DFT results

When one impact of a neutral 50 eV Ar atom on F-exchanged α-quartz SiO₂(0001) (9.7 geminal silanols per nm², 9.7 OH→F exchanges per nm²) (incident along the normal, aimed at a point 0.1 Å from the highest Si atom, on a line that passes 0.91 Å from F 1.3 Å above the top and 0.10 Å from Si at the top, slab at 0 K) is calculated with r²SCAN molecular dynamics (remark: not checked against measurements; one trajectory, not a mean), the kinetic energy of the reflected Ar is 0.79 eV, the share of its energy that the reflected Ar keeps is 1.6 %, the exit angle of the reflected Ar (from the normal) is 22 degrees and the scattering angle of the reflected Ar (from its incident direction) is 158 degrees.